* SrNaAs(110) surface [F-43m, No. 216], slab thickness = 12.6 Å: r2SCAN VBM depth below vacuum 3.67 eV